DFT results

| Crystal | System | Functional | Remark | out-of-plane IR intensity per cell [km/mol] |
|---|---|---|---|---|
| hydroxylated (101) face of α-cristobalite SiO₂ with 4.9 OH nm⁻² present as single silanols | band of the O-H stretch of weakly hydrogen-bonded OH bonded to Si (the higher in wavenumber of 2 such; 2 modes per cell) at the reacting site before the step O-H* + Ru(EtCp)(dmpd) → O-Ru(dmpd)* + EtCpH (dmpd = 2,4-dimethylpentadienyl), cell covering 1.6 square nanometres | r²SCAN+rVV10 | not checked against measurements | 8.9 |